Simulation summary

Calculations on a neutral Al-on-Mn antisite in FeMnAl2 (P4/mmm) (32-atom cell, from the pure elements) with DFT (PBEsol) (remark: doubtful: the cells may be in different spin or electronic states, so their differences needn't come from the stated change) yield an E_f of 0.45 eV.
Calculations on a neutral vacant P site (Va_P) (site 1 of 3) in Al4B3P3As4 (R3m) (56-atom cell, chemical potentials of the pure elements) with DFT (PBEsol) (remark: doubtful) yield an E_f of 3.20 eV.
With SevenNet-l3i5 (machine-learned potential), we obtain for a neutral Pb-on-Se antisite in Pb2SeTe (P4/nmm) (32-atom cell, from the pure elements) an E_f of 2.14 eV.
With r2SCAN+D3(BJ), we obtain for a neutral O interstitial (O_i) in Ag2RhCl6 (R-3) (36-atom cell, chemical potentials of the pure elements) an E_f of 2.49 eV.
Calculations on a neutral vacant Si site (Va_Si) (site 8 of 8) in SnSi8C (P1) (30-atom cell, chemical potentials of the pure elements) with SOGGA (remark: doubtful: it includes the strain energy of another functional's geometry) yield an E_f of 3.45 eV.
Calculations on a neutral vacant H site (Va_H) in elpasolite K2LiAlH6 (40-atom cell, chemical potentials of the pure elements) with DFT-LDA (remark: doubtful: it includes the strain energy of another functional's geometry) yield an E_f of 1.60 eV.
Calculations on a neutral vacant Ti site (Va_Ti) in TiFe4In (F-43m) (24-atom cell, chemical potentials of the pure elements) with r2SCAN meta-GGA (remark: doubtful) yield an E_f of 3.14 eV.
Calculations on a neutral native Si interstitial (Si_i) in Zr2IrPt3Si4 (P-4m2) (40-atom cell, chemical potentials of the pure elements) with DFT (PBEsol) yield an E_f of 3.21 eV.
Calculations on a neutral Co vacancy in Ti4CoZn3 (P4/mmm) (32-atom cell, from the pure elements) with DFT (PBEsol) yield an E_f of 1.73 eV.
Calculations on a neutral Te interstitial in Hf3S2Se3Te (Cm) (27-atom cell, from the pure elements) with MACE-MPA-0+D3(BJ) (machine-learned potential) yield an E_f of 2.41 eV.
With r2SCAN meta-GGA, we obtain for a neutral Pt antisite on the Si site (Pt_Si) (site 1 of 3) in Ca2PtPd3Si4 (P-4m2) (40-atom cell, chemical potentials of the pure elements) an E_f of 0.09 eV.
Calculations on a neutral vacant Sb site (Va_Sb) (next to 2 Fe and 8 Ti) in Ti10FeSb5 (C2) (32-atom cell, chemical potentials of the pure elements) with r2SCAN+rVV10 (remark: doubtful: it includes the strain energy of another functional's geometry) yield an E_f of 3.98 eV.
With HSE06 hybrid DFT, we obtain for a neutral Sr vacancy in SrPt2GaGe (P4/nmm) (30-atom cell, from the pure elements) (remark: doubtful: it includes the strain energy of another functional's geometry) an E_f of 3.48 eV.
Calculations on a neutral Pd vacancy (site 2 of 2) in PtPd4Se8 (R-3m) (52-atom cell, from the pure elements) with HSE06 hybrid DFT (remark: doubtful: it includes the strain energy of another functional's geometry) yield an E_f of 3.46 eV.
Calculations on a neutral vacant Fe site (Va_Fe) (next to 4 Fe and 8 Ni) in Fe3PtNi4 (I4/mmm) (32-atom cell, chemical potentials of the pure elements) with MACE-MPA-0 (machine-learned potential) yield an E_f of 1.34 eV.
Calculations on a neutral Sc antisite on the Pt site (Sc_Pt) (site 3 of 3) in Sc2Pt4AlSi3 (P-4m2) (40-atom cell, chemical potentials of the pure elements) with r2SCAN meta-GGA yield an E_f of 3.79 eV.
With r2SCAN meta-GGA, we obtain for a neutral vacant Pb site (Va_Pb) in CsPbIrH6 (P3m1) (72-atom cell, chemical potentials of the pure elements) an E_f of 2.19 eV.
With r2SCAN+D3(BJ), we obtain for a neutral vacant Se site (Va_Se) (site 2 of 2) in Hf5S8Se2 (P3m1) (45-atom cell, chemical potentials of the pure elements) an E_f of 3.89 eV.
With DFT (PBEsol), we obtain for a neutral Rb vacancy (site 1 of 3) in Rb3BiF6 (R3) (30-atom cell, from the pure elements) an E_f of 4.53 eV.
With r2SCAN meta-GGA, we obtain for a neutral vacant Zn site (Va_Zn) (site 4 of 4) in ScHf3Zn8 (P3m1) (36-atom cell, chemical potentials of the pure elements) an E_f of 2.00 eV.
Calculations on a neutral S-on-As antisite (next to 3 Se) in As2SSe2 (P-1) (50-atom cell, from the pure elements) with r2SCAN+D3(BJ) (remark: doubtful: it includes the strain energy of another functional's geometry) yield an E_f of 0.89 eV.
With PET-OMat-S (machine-learned potential), we obtain for a neutral vacant Te site (Va_Te) (site 2 of 3) in MgHg3Te4 (Pmn21) (32-atom cell, chemical potentials of the pure elements) an E_f of 1.63 eV.
With DFT-LDA, we obtain for a neutral Al antisite on the Ni site (Al_Ni) (site 2 of 4) in Ni7Al3 (C2/m) (in the nickel-rich limit, using a cell of 30 atoms) (remark: doubtful: it includes the strain energy of another functional's geometry) an E_f of 1.66 eV.
With SevenNet-0 (machine-learned potential), we obtain for a neutral Ge vacancy in a sheet of PdGeSe4 (36-atom cell, from the pure elements) an E_f of 0.94 eV.